crystal & space group & system & theory & remark & result \\
\hline
AlN & - & defect pair of substitutional O on the N site and substitutional O on the N site, charge +1, spin 1/2, about Cs symmetry, nucleus: Al with 2 N at 1.88 to 1.91 Å and 2 O at 1.99 to 2.00 Å, with the most spin & PBEsol on HSE06 geometries & this charge is never the stable one & ²⁷Al quadrupolar coupling constant 12.1 MHz; net unpaired spin inside the atomic Voronoi polyhedron 0.231 electrons \\
α-Al2O3 & R-3c & Na on Al's site, charge 0, spin 1, about C1 symmetry, nucleus: Al with 6 O at 1.81 to 2.02 Å, 1.88 Å from the atom with the most spin, mean of 2 alike & HSE06 & - & ²⁷Al quadrupolar coupling constant -4.98 MHz; quadrupole asymmetry parameter 0.80; net unpaired spin inside the atomic Voronoi polyhedron -0.007 electrons; site-projected net spin of s character (PAW sphere) -0.003 electrons; net p-electron spin within the atom's projector augmented-wave sphere -0.004 electrons; d-orbital spin population in the atom's PAW sphere -0.001 electrons \\